Ir-site Ge impurity at the 60° dislocation (b = 1/2⟨110⟩) in Ir (Fm-3m) (slip vector 1/2⟨110⟩ on (111), line sense along ⟨110⟩, one defect per 8.1 Å of dislocation length) was studied in DFT (PBEsol), where its distance of the lowest-energy site from the dislocation core centre equals 3.5 Å.